Crystal  Symmetry  Method  Remark  Formation energy [eV/atom]
Y₆AsPS₄  C2/m  r2SCAN+D3(BJ)  -  -2.26
PtSi2  Pnnm  PBEsol  -  -0.50
NaBC  P-6m2  LDA  -  -0.10
HgBeGe₂P₄  I4̄  HSE06  -  -0.15
RbKPtC2  P3m1  PBEsol  -  -0.02
sodium indium oxide Na₅InO₄  P2/m  PBEsol  -  -1.31
VBaPO₆  P312  PBEsol  -  -2.50
zinc mercury sulfide Zn₄HgS₅  R3m  PET-MAD-S 1.6 (machine-learned potential)  -  -0.84
BaNi  P63/mmc  MACE-MPA-0 (machine-learned potential)  -  0.05
intermetallic SrCaAu₂Zn  Imm2  r2SCAN+rVV10  -  -0.63
Na₃SbS₂Se₂  Fmm2  HSE06  -  -0.85
yttrium indium oxide Y₄In₂O  I4/mmm  HSE06  -  -1.26
cobalt aluminum germanide Co₂Al₂Ge  P3̄m1  LDA  doubtful: it includes the strain energy of another functional's geometry  -0.50
CaMgAu2  P4/mmm  PET-OMat-S (machine-learned potential)  -  -0.70
Nb₃ZrCN₃  Amm2  r2SCAN  -  -1.22
rhodium palladium antimonide Rh₂PdSb  I4/mmm  HSE06  doubtful: it includes the strain energy of another functional's geometry  -0.46